formula; space group; method; result
lithiotantite (LiTa3O8); -; Boltzmann equation in r2SCAN; "share of the lattice thermal conductivity that is tunnelling between modes at 300 K by the Boltzmann equation in r2SCAN 16.91 %; ratio of the lattice thermal conductivity in r2SCAN at 300 K in the best direction to that in the worst 1.48; lattice thermal conductivity in r2SCAN at 300 K in the worst direction 2.68 W/(m K); mean width of the phonons, as a share of their frequency, in r2SCAN at 300 K 2.8 %; mean lattice thermal conductivity at 300 K by the Boltzmann equation in r2SCAN 3.28 W/(m K)"
Ag2HgSiTe4; I-42m, tetragonal; Boltzmann equation in r2SCAN+rVV10; "share of the lattice thermal conductivity that is tunnelling between modes at 300 K by the Boltzmann equation in r2SCAN 22.77 %; ratio of the best direction's lattice thermal conductivity to the worst's at 300 K by the Boltzmann equation in r2SCAN 1.20; lattice thermal conductivity in its worst direction at 300 K by the Boltzmann equation in r2SCAN 0.40 W/(m K); mean width of the phonons, as a share of their frequency, at 300 K by the Boltzmann equation in r2SCAN 7.14 %; mean lattice thermal conductivity in r2SCAN with dispersion forces at 300 K 0.50 W/(m K)"
Sr3TaSb3O; Pnma, orthorhombic; Boltzmann equation in r2SCAN+rVV10; "share of the lattice thermal conductivity that is tunnelling between modes at 300 K by the Boltzmann equation in r2SCAN 5.07 %; mean width of the phonons, as a share of their frequency, at 300 K by the Boltzmann equation in r2SCAN 1.55 %"
Rb2HgSnTe4; I-42m, tetragonal; Boltzmann equation in r2SCAN; "share of the lattice thermal conductivity that is tunnelling between modes at 300 K by the Boltzmann equation in r2SCAN 14.22 %; ratio of the best direction's lattice thermal conductivity to the worst's at 300 K by the Boltzmann equation in r2SCAN 2.14; lattice thermal conductivity in its worst direction at 300 K by the Boltzmann equation in r2SCAN 0.39 W/(m K); mean width of the phonons, as a share of their frequency, at 300 K by the Boltzmann equation in r2SCAN 4.68 %; mean lattice thermal conductivity at 300 K by the Boltzmann equation in r2SCAN 0.54 W/(m K)"
ordered Hg0.25Zn0.75O; Pmn21, orthorhombic; Boltzmann equation in r2SCAN; "share of the lattice thermal conductivity that is tunnelling between modes at 300 K by the Boltzmann equation in r2SCAN 5.22 %; ratio of the best direction's lattice thermal conductivity to the worst's at 300 K by the Boltzmann equation in r2SCAN 1.56; lattice thermal conductivity in its worst direction at 300 K by the Boltzmann equation in r2SCAN 3.48 W/(m K); mean width of the phonons, as a share of their frequency, at 300 K by the Boltzmann equation in r2SCAN 1.97 %; mean lattice thermal conductivity in r2SCAN at 300 K 4.52 W/(m K)"
In2BiP; I-42d; Boltzmann equation in r2SCAN+rVV10; "share of the lattice thermal conductivity that is tunnelling between modes at 300 K by the Boltzmann equation in r2SCAN 1.29 %; mean width of the phonons, as a share of their frequency, at 300 K by the Boltzmann equation in r2SCAN 0.83 %"
Zn3MoN4; Pmn21; Boltzmann equation in r2SCAN; "share of the lattice thermal conductivity that is tunnelling between modes at 300 K by the Boltzmann equation in r2SCAN 0.84 %; ratio of the best direction's lattice thermal conductivity to the worst's at 300 K by the Boltzmann equation in r2SCAN 1.22; lattice thermal conductivity in its worst direction at 300 K by the Boltzmann equation in r2SCAN 28.91 W/(m K); mean width of the phonons, as a share of their frequency, at 300 K by the Boltzmann equation in r2SCAN 1.08 %; mean lattice thermal conductivity in r2SCAN at 300 K 31.4 W/(m K)"
CdGeO3 (cadmium metagermanate); C2/c, monoclinic; Boltzmann equation in r2SCAN; "share of the lattice thermal conductivity that is tunnelling between modes at 300 K by the Boltzmann equation in r2SCAN 9.51 %; ratio of the best direction's lattice thermal conductivity to the worst's at 300 K by the Boltzmann equation in r2SCAN 1.52; lattice thermal conductivity in its worst direction at 300 K by the Boltzmann equation in r2SCAN 3.03 W/(m K); mean width of the phonons, as a share of their frequency, at 300 K by the Boltzmann equation in r2SCAN 2.28 %; mean lattice thermal conductivity in r2SCAN at 300 K 3.61 W/(m K)"
double perovskite LiLa2OsO6; -; Boltzmann equation in r2SCAN; "share of the lattice thermal conductivity that is tunnelling between modes at 300 K by the Boltzmann equation in r2SCAN 11.00 %; mean width of the phonons, as a share of their frequency, at 300 K by the Boltzmann equation in r2SCAN 3.40 %"
ordered In0.5Al0.5O; R-3m, rhombohedral; Boltzmann equation in r2SCAN+rVV10; "share of the lattice thermal conductivity that is tunnelling between modes at 300 K by the Boltzmann equation in r2SCAN 0.41 %; mean width of the phonons, as a share of their frequency, at 300 K by the Boltzmann equation in r2SCAN 0.92 %"
Cu2HgSiTe3S; Cm, monoclinic; Boltzmann equation in r2SCAN; "share of the lattice thermal conductivity that is tunnelling between modes at 300 K by the Boltzmann equation in r2SCAN 7.01 %; ratio of the best direction's lattice thermal conductivity to the worst's at 300 K by the Boltzmann equation in r2SCAN 1.25; lattice thermal conductivity in its worst direction at 300 K by the Boltzmann equation in r2SCAN 0.96 W/(m K); mean width of the phonons, as a share of their frequency, at 300 K by the Boltzmann equation in r2SCAN 3.98 %; mean lattice thermal conductivity at 300 K by the Boltzmann equation in r2SCAN 1.12 W/(m K)"
ZnInAsS; R3m, rhombohedral; Boltzmann equation in r2SCAN+rVV10; "share of the lattice thermal conductivity that is tunnelling between modes at 300 K by the Boltzmann equation in r2SCAN 1.27 %; ratio of the best direction's lattice thermal conductivity to the worst's at 300 K by the Boltzmann equation in r2SCAN 1.03; lattice thermal conductivity in its worst direction at 300 K by the Boltzmann equation in r2SCAN 8.49 W/(m K); mean width of the phonons, as a share of their frequency, at 300 K by the Boltzmann equation in r2SCAN 3.28 %; mean lattice thermal conductivity in r2SCAN with dispersion forces at 300 K 8.57 W/(m K)"